VMn2B4 in Immm by r²SCAN => formation energy -0.63 eV per atom
Ti2Nb3B6 in Cmmm by r²SCAN => calculated band gap 0.00 eV
K2Y4Cu4Se9 in C2/m by r²SCAN => shear modulus 30 GPa, Young's modulus 75 GPa
La3Mn4Sn4 in Immm by r²SCAN => energy of the cheapest swap of two unlike atoms 1.63 eV
spinel MgFe2O4 by HSE06 (on a learned potential's structures, which DFT didn't relax again where its forces were small, with any size correction from that potential's own relaxations, and in HSE06's lattice) (remark: here with no correction for the supercell's size) => migration barrier for O by vacancies along the easiest path, by HSE06 0.97 eV
Li6Zn3(BO3)4 in P-1 by r²SCAN => bulk modulus 84 GPa
TaO(AsO4) in Pnma by r²SCAN => magnetic moment 0.00 μB per atom
ordered Sc0.25In0.75N in Cm by r²SCAN => formation energy -0.53 eV per atom
Ta3AlC2 in P63/mmc by r²SCAN => share of the equilibrium shape on {0001} 17.1 %
Ba2ZnUO6 in Fm-3m by HSE06 => calculated least direct gap 3.73 eV, density 7.58 g/cm³, energy above competing phases 39 meV/atom
Nd2CuSn6 in Cmmm, (1 0 0) surface by r²SCAN => work function 3.99 eV
Li3AuS2 in Ibam, (010) surface by r2SCAN+rVV10 => surface energy 0.71 J/m²
CaMnTi2O6 in R3, (20-25) surface by r2SCAN+U => adsorption energy of H2O on a metal or metalloid ion -1.36 eV, adsorption energy of NH3 on a metal or metalloid ion -1.42 eV, adsorption energy of H2O on a metal or metalloid ion less that of NH3 0.05 eV
In3CrO6 in R-3, neutral O vacancy (VO) by r²SCAN => change of the net moment by a vacancy 0.00 μB
PmZn2Al2 in I4/mmm by r²SCAN => density 5.83 g/cm³, energy above competing phases -81 meV/atom, states at Fermi level 0.26 per eV per atom
Hg2SiS4 in I-42m by r2SCAN+rVV10 => magnetic moment 0.00 μB per atom
VSe2I2 in C2/m, (1 1 0) surface by r2SCAN+D4 => surface energy 0.17 J/m²
β-Ga2O3, P in an interstitial position (P_i) by the study of a defect in DD-RSH-CAM (with r2SCAN's lattice and size correction) => defect's donor level by DD-RSH-CAM, below the conduction-band bottom 1.27 eV, defect's acceptor level by DD-RSH-CAM, above the valence-band top 4.46 eV, defect's deepest level by DD-RSH-CAM, from the nearer band edge 1.97 eV
LuNi4As in Cmmm by r²SCAN => calculated band gap 0.00 eV
Ga2Se3 in P-3m1, orbitals: Ga Se by r2SCAN+rVV10 => exfoliation energy 19.2 meV/Å², share of Ga s at the top of a free layer's filled states 0.00 %, share of Ga p at the top of a free layer's filled states 1 %, share of Se s at the top of a free layer's filled states 0.00 %, share of Se p at the top of a free layer's filled states 97 %, share of Ga s at the bottom of a free layer's empty states 36 %
Ca3Pt2 in R-3 by r²SCAN => shear modulus 24 GPa, Young's modulus 62 GPa
KSn2Br5 in I4/mcm by HSE06 => calculated least direct gap 3.15 eV
Y3AlO6 in Cmc21 by the study of doping limits (r2SCAN, against HSE06's band edges) => n-type doping limit below the conduction-band bottom 0.52 eV, p-type doping limit above the valence-band top 0.97 eV
MnP-type RhAs, (0 0 1) surface by PBEsol => surface energy 1.05 J/m²